DFT results

r²SCAN gives La2Fe2Al2C (010) (C2/m, No. 12) (film thickness 4.2 Å) a density of electronic states g(E) within roughly 0.2 eV on either side of the Fermi level of 0.729 states/eV per atom. LDA (VWN) predicts that the (010) surface of VCr (Cmmm) (8.3 Å film) has a density of electronic states g(E) within roughly 0.2 eV on either side of the Fermi level of 0.996 states/eV per atom. r²SCAN gives VAu3 (110) (P4/nmm, No. 129) (film thickness 4.4 Å) a density of electronic states g(E) within roughly 0.2 eV on either side of the Fermi level of 0.609 states/eV per atom. r²SCAN predicts that Ba8Pt3Pd2 (110) (C2/m, No. 12) (film thickness 22.9 Å) has a density of electronic states g(E) within roughly 0.2 eV on either side of the Fermi level of 0.493 states/eV per atom. vdW-DF-cx gives Zr2NbBi (P4/mmm, No. 123) a density of electronic states g(E) within roughly 0.2 eV on either side of the Fermi level of 0.661 states/eV per atom and an average v_F of 4.061 10⁵ m/s. PBEsol gives CsC8 (P6/mmm, No. 191) a density of electronic states g(E) within roughly 0.2 eV on either side of the Fermi level of 0.217 states/eV per atom. HSE06 predicts that TaWMo4Al2 (R-3m) has a density of electronic states g(E) within roughly 0.2 eV on either side of the Fermi level of 0.699 states/eV per atom. r²SCAN gives Ti3WRu4 (11-20) (R-3m, No. 166) (film thickness 8.6 Å) (remark: doubtful) a density of electronic states g(E) within roughly 0.2 eV on either side of the Fermi level of 0.683 states/eV per atom. rev-vdW-DF2 gives Ca2In (010) (Pnma, No. 62) (film thickness 5.3 Å) a density of electronic states g(E) within roughly 0.2 eV on either side of the Fermi level of 0.777 states/eV per atom. r2SCAN+D3(BJ)-ATM+SOC gives Hf5PtZn4 (101) (P4/mmm, No. 123) (film thickness 9.7 Å) a density of electronic states g(E) within roughly 0.2 eV on either side of the Fermi level of 0.740 states/eV per atom. MS1 predicts that a (11-20) film of SrPtAs (about 11 Å thick (on the ordered crystal's own axes)) has a density of electronic states g(E) within roughly 0.2 eV on either side of the Fermi level of 0.430 states/eV per atom. rev-vdW-DF2 predicts that the (100) surface of HfZrNb2Si2 (I4mm) (3.8 Å film) has a density of electronic states g(E) within roughly 0.2 eV on either side of the Fermi level of 1.361 states/eV per atom. PBEsol predicts that CrP (100) (I41md, No. 109) (film thickness 10.5 Å) (remark: doubtful) has a density of electronic states g(E) within roughly 0.2 eV on either side of the Fermi level of 0.782 states/eV per atom, an electron spin polarization in an energy window around E_F of 9.62 % and a maximum local spin moment of 2.695 μB. PBEsol gives Hf4GePN2 (11-20) (P-6m2, No. 187) (film thickness 8.2 Å) a density of electronic states g(E) within roughly 0.2 eV on either side of the Fermi level of 0.474 states/eV per atom. LDA predicts that HfCo2B2 (100) (I4/mmm, No. 139) (film thickness 5.1 Å) has a density of electronic states g(E) within roughly 0.2 eV on either side of the Fermi level of 0.700 states/eV per atom. mBEEF predicts that Ti4MoNi (110) (P4/mmm, No. 123) (film thickness 8.7 Å) has a density of electronic states g(E) within roughly 0.2 eV on either side of the Fermi level of 1.271 states/eV per atom. HSE06 gives Pd3S (100) (Cmcm, No. 63) (film thickness 7.3 Å) a density of electronic states g(E) within roughly 0.2 eV on either side of the Fermi level of 0.290 states/eV per atom. r²SCAN predicts that the (110) surface of Fe4Co3Pd (I41/amd) (6.1 Å film) has a density of electronic states g(E) within roughly 0.2 eV on either side of the Fermi level of 0.561 states/eV per atom, an electron spin polarization in an energy window around E_F of -54.43 % and a maximum local spin moment of 3.261 μB. rMS-RPBEl predicts that Zr3NbCu2 (101) (P4/mmm, No. 123) (film thickness 9.3 Å) has a density of electronic states g(E) within roughly 0.2 eV on either side of the Fermi level of 1.197 states/eV per atom. SOGGA gives HfRuFeGa (110) (F-43m, No. 216) (film thickness 8.6 Å) a density of electronic states g(E) within roughly 0.2 eV on either side of the Fermi level of 0.996 states/eV per atom, an electron spin polarization in an energy window around E_F of -41.06 % and a maximum local spin moment of 2.335 μB. r²SCAN predicts that MgMo4Ir5 (P4/mmm) has a density of electronic states g(E) within roughly 0.2 eV on either side of the Fermi level of 0.497 states/eV per atom. LDA predicts that Fe2Co (001) (Fmmm, No. 69) (film thickness 5.9 Å) has a density of electronic states g(E) within roughly 0.2 eV on either side of the Fermi level of 0.970 states/eV per atom, an electron spin polarization in an energy window around E_F of -66.73 % and a maximum local spin moment of 2.778 μB. r²SCAN gives PdAgZn2 (110) (Fm-3m, No. 225) (film thickness 8.7 Å) (remark: doubtful) a density of electronic states g(E) within roughly 0.2 eV on either side of the Fermi level of 0.336 states/eV per atom. r2SCAN+D3(BJ)-ATM predicts that RuAgO4 (010) (P-1, No. 2) (film thickness 14.4 Å) has a density of electronic states g(E) within roughly 0.2 eV on either side of the Fermi level of 0.367 states/eV per atom. SG4 gives TaMo (P4mm, No. 99) a density of electronic states g(E) within roughly 0.2 eV on either side of the Fermi level of 0.693 states/eV per atom. r²SCAN predicts that a sheet of Sc4C2F3 (P-3m1, No. 164) (2 monolayers) has a density of electronic states g(E) within roughly 0.2 eV on either side of the Fermi level of 0.299 states/eV per atom. HSE06 predicts that Y3NiIn5 (10-10) (P-62m, No. 189) (film thickness 12.8 Å) has a density of electronic states g(E) within roughly 0.2 eV on either side of the Fermi level of 0.389 states/eV per atom. PBEsol predicts that Zn4Al3 (0001) (P63/m, No. 176) (film thickness 9.2 Å) has a density of electronic states g(E) within roughly 0.2 eV on either side of the Fermi level of 0.354 states/eV per atom. HISS predicts that Au6CuIn2 (001) (P42/mnm, No. 136) (film thickness 6.0 Å) (remark: doubtful) has a density of electronic states g(E) within roughly 0.2 eV on either side of the Fermi level of 0.292 states/eV per atom. r2SCAN+SOC predicts that the (010) surface of La2PdZn (P21/m) (9.2 Å film) has a density of electronic states g(E) within roughly 0.2 eV on either side of the Fermi level of 0.771 states/eV per atom. HSE06 predicts that CaRhBi2 (101) (P4/nmm, No. 129) (film thickness 8.2 Å) has a density of electronic states g(E) within roughly 0.2 eV on either side of the Fermi level of 0.246 states/eV per atom. r2SCAN+D3(BJ)-ATM predicts that ScAg3Zn2 (10-10) (P63/mmc, No. 194) (film thickness 11.6 Å) has a density of electronic states g(E) within roughly 0.2 eV on either side of the Fermi level of 0.461 states/eV per atom.